Q: What does optB88-vdW//rev-vdW-DF2 give for SiH3SiH2SiH2 adsorbed on Si-terminated C54-TiSi2(111) precovered with 5.9 I per nm² (1.36 nm² cell) (remark: the same calculation in rev-vdW-DF2 missed its lab check on clean surfaces; the surface itself rearranges; an adsorbed state may be short-lived; the layer has a lower arrangement that the search missed)?
A: The formation energy (against SiH4(g) and H2(g)) is -0.45 eV and the change in adsorption energy from the clean surface (positive if weaker) is 0.16 eV.